Calculated properties

With HSEsol, we obtain for KTaO2 [P63/mmc] a theoretical VBM–CBM gap of 1.98 eV.

Calculations on CuGaSi2O6 [C2/c] with hybrid DFT (HSE06) yield a theoretical VBM–CBM gap of 3.78 eV.

With hybrid DFT (HSE06), we obtain for BeTe [P63mc] a theoretical VBM–CBM gap of 2.87 eV. In experiments on BeTe (F-43m), the band gap is 2.8 eV.

Calculations on NaTl2NbO4 [Pmn21] with hybrid DFT (HSE06) yield a theoretical VBM–CBM gap of 3.58 eV.

Calculations on Ti3BO [Cmcm] with DFT (r2SCAN) yield a theoretical VBM–CBM gap of 0.00 eV.

With hybrid DFT (HSE06), we obtain for TlBiSn6Te8 [Fm-3m] (remark: without spin-orbit coupling) a theoretical VBM–CBM gap of 0.26 eV.

With hybrid DFT (HSE06), we obtain for BaSiSe2S [Pnma] a theoretical VBM–CBM gap of 2.83 eV.

With hybrid DFT (HSE06), we obtain for CuTiTaO5 [C2/m] a theoretical VBM–CBM gap of 2.22 eV.